First-principles data

At the PBEsol+DMFT level, CuCoTi [I4mm, No. 107] (+1.6% equibiaxial strain in (001)) shows a maximum PM-phase persistent d-shell moment of 0.390 μ_B, a largest instantaneous d-electron local moment of 1.619 μ_B and a m*/m_band of 1.513.